PET-OMat-S (machine-learned potential) run on Ir2NiPt2 [R-3m] finished: lowest optical-branch frequency at the BZ center (negative for an imaginary mode) = 55.85 cm^-1